Formula  Space group  Theory  ρ [g/cm^3]  E_hull (compound itself excluded from the hull) [meV per atom]  Atomisation energy per atom [eV atom⁻¹]
Ca₇NbSi₂N₉  P1̄, triclinic  DFT-r2SCAN  3.52  65  5.20